Calculations on TaMoTe4 (P-6m2) with rev-vdW-DF2 yield a mean atomic volume of 26.1 Å³/atom.